Calculated properties

Formula	Symmetry	System	Method	Remark	Result
Sn2Te2Se	Cmc21	-2.25% uniaxial strain along [100], other dimensions held	BEEF-vdW	-	density of states within about 0.2 eV of the Fermi level 0.476 states/eV per atom
HfZrZn₂Ga₄	No. 139	+1% (110) biaxial strain, out-of-plane dimension fixed	GGA-PBEsol	-	density of states within about 0.2 eV of the Fermi level 0.268 states/eV per atom; energy relative to the unstrained cell 2.687 meV/atom; mean in-plane stress, positive in tension 2.727 GPa
NbCr₆Mo	No. 123	[100]–[001] shear strain: +2.25%	GGA-PBEsol	-	density of states within about 0.2 eV of the Fermi level 0.554 states/eV per atom; energy relative to the unstrained cell 1.824 meV/atom; shear stress 2.092 GPa
Sn₂Ge₂As₃P	No. 5	-	GGA-PBEsol	-	density of states within about 0.2 eV of the Fermi level 0.309 states/eV per atom
Nb₇Ru	No. 229	+4.5% uniaxial deformation along [001]	GGA-PBEsol	-	density of states within about 0.2 eV of the Fermi level 0.993 states/eV per atom; energy relative to the unstrained cell 22.65 meV/atom; uniaxial stress, positive in tension 9.626 GPa
MnCd₂	No. 123	-	HSE06 hybrid DFT	not the ground state	density of states within about 0.2 eV of the Fermi level 0.370 states/eV per atom; spin polarisation near the Fermi level -33.77 %; largest spin moment on one atom 4.092 μB
CrIr₇	No. 225	+3% (111) biaxial strain, out-of-plane dimension fixed	r2SCAN meta-GGA	-	density of states within about 0.2 eV of the Fermi level 0.854 states/eV per atom; spin polarisation near the Fermi level 18.57 %; largest spin moment on one atom 2.909 μB; orbital moment of the most magnetic element 0.060 μB; energy relative to the unstrained cell 61.40 meV/atom; mean in-plane stress, positive in tension 21.25 GPa
Hf₄Pd₃Au	No. 6	-	GGA-PBEsol	-	density of states within about 0.2 eV of the Fermi level 0.921 states/eV per atom
TiNi₄Au	No. 216	at 7.5 GPa	DFT-LDA	-	density of states within about 0.2 eV of the Fermi level 0.631 states/eV per atom
Ir₄MgZnHf₂	No. 139	-	HSE06 hybrid DFT	-	density of states within about 0.2 eV of the Fermi level 0.097 states/eV per atom
BaPd₂Cd	No. 59	-	r2SCAN+SOC	-	density of states within about 0.2 eV of the Fermi level 0.378 states/eV per atom
Fe5Si	P-3m1	+1% biaxial strain in the (0001) plane, other dimensions held	WC	-	density of states within about 0.2 eV of the Fermi level 0.747 states/eV per atom; spin polarisation near the Fermi level -23.05 %; largest spin moment on one atom 2.388 μB; energy relative to the unstrained cell 3.445 meV/atom; mean in-plane stress, positive in tension 5.205 GPa
hexagonal C40 TiSi₂	-	-1% biaxial strain parallel to (10-10)	HSE06 hybrid DFT	-	density of states within about 0.2 eV of the Fermi level 0.303 states/eV per atom; energy relative to the unstrained cell 3.716 meV/atom; mean in-plane stress, positive in tension -4.421 GPa
VCo₃	No. 221	+0.8% biaxial strain parallel to (001)	TM	-	density of states within about 0.2 eV of the Fermi level 0.718 states/eV per atom; mean Fermi velocity 2.896 10⁵ m/s; energy relative to the unstrained cell 2.010 meV/atom; mean in-plane stress, positive in tension 3.693 GPa
FePd2Ni	P2/m	at 8 GPa	revTPSS	-	density of states within about 0.2 eV of the Fermi level 0.888 states/eV per atom; mean Fermi velocity 3.260 10⁵ m/s; spin polarisation near the Fermi level -68.08 %; largest spin moment on one atom 3.035 μB
A15 Mo3Al	Pm-3n	+2.25% biaxial strain in the (111) plane	rev-vdW-DF2	doubtful: the average over energy may be far from the value at the Fermi level itself, and can even change the other way	density of states within about 0.2 eV of the Fermi level 0.481 states/eV per atom
Hf3SnC4	Pm	on the lattice of Ge3SnC4	LAK	-	density of states within about 0.2 eV of the Fermi level 0.472 states/eV per atom
Sn₂ZrSe₅Te	No. 156	using the Sn₂TiSe₅Te cell parameters	r2SCAN+rVV10	-	density of states within about 0.2 eV of the Fermi level 0.146 states/eV per atom
La₂Ir₃CuGa₄	No. 115	-2% biaxial strain parallel to (110)	HSE06 hybrid DFT	-	density of states within about 0.2 eV of the Fermi level 0.595 states/eV per atom; mean in-plane stress, positive in tension 0.069 GPa
Gd₂Ni₂In	No. 127	-	LDA+U+SOC	-	density of states within about 0.2 eV of the Fermi level 0.668 states/eV per atom; largest spin moment on one atom 6.888 μB; largest orbital moment on one atom, in size 0.012 μB
Ag9Cu	C2/m	+2% uniaxial strain along [001], other dimensions held	r2SCAN meta-GGA	-	density of states within about 0.2 eV of the Fermi level 0.239 states/eV per atom; energy relative to the unstrained cell 3.020 meV/atom; uniaxial stress, positive in tension 2.825 GPa
CsCl-type YSb	Pm-3m	-	rVV10	-	density of states within about 0.2 eV of the Fermi level 0.959 states/eV per atom
TiPt4Cu	F-43m	on the lattice of TiCo4Cu	r2SCAN meta-GGA	-	density of states within about 0.2 eV of the Fermi level 0.493 states/eV per atom; shear modulus (Hill average) 231.8 GPa; Young's modulus (Hill average) 631.8 GPa; elastic constant C11 986.2 GPa; elastic constant C12 659.9 GPa; elastic constant C44 293.2 GPa
Rh₂Co₂PtAl₅	No. 12	-	r2SCAN meta-GGA	-	density of states within about 0.2 eV of the Fermi level 0.349 states/eV per atom
HfCrN	No. 129	-1% uniaxial deformation along [001]	r2SCAN+rVV10	-	density of states within about 0.2 eV of the Fermi level 0.510 states/eV per atom; energy relative to the unstrained cell 1.616 meV/atom; uniaxial stress, positive in tension -3.963 GPa
YLuBi	P4/nmm	on the lattice of YLuSb	v2-sregTM	-	density of states within about 0.2 eV of the Fermi level 0.748 states/eV per atom
SrPdSn₂	No. 63	-	rev-vdW-DF2	-	density of states within about 0.2 eV of the Fermi level 0.453 states/eV per atom
BaCuAsF	No. 129	-	BLYP	-	density of states within about 0.2 eV of the Fermi level 0.362 states/eV per atom
D019 Ti3Sn	P63/mmc	-	DFT-LDA	doubtful: the average over energy may be far from the value at the Fermi level itself, and can even change the other way	density of states within about 0.2 eV of the Fermi level 1.130 states/eV per atom
AgCu₃Au₃In	No. 187	-	WC	-	density of states within about 0.2 eV of the Fermi level 0.233 states/eV per atom
Fe₅CoPt₄	No. 65	-	r2SCAN meta-GGA	-	density of states within about 0.2 eV of the Fermi level 0.708 states/eV per atom; spin polarisation near the Fermi level -57.27 %; largest spin moment on one atom 3.169 μB
Ta₅Ru	No. 65	[010]–[100] shear strain: +3%	revTPSS	-	density of states within about 0.2 eV of the Fermi level 0.755 states/eV per atom